First-principles data

Calculations on BaSeO₃ [R3c] with r2SCAN yield a mass density of 5.37 g/cm^3 and a cohesive energy Ec of 4.60 eV/atom.